DFT results

crystal; symmetry; functional; formation energy [eV/atom]
Pd4Ga; Cmmm; PET-OMat-S (machine-learned potential); -0.31
RbInSbH; P3m1; WC; -0.27